First-principles data

Formula & Symmetry & Case & Method & Calculated band gap [eV] \\
\hline
PdAg2 intermetallic & P-3m1 & - & DFT-PBEsol & 0.00 \\
MgSn2S2Se & Immm & on the lattice of MgPb2S2Se & hybrid DFT (HSE06) & 0.58 \\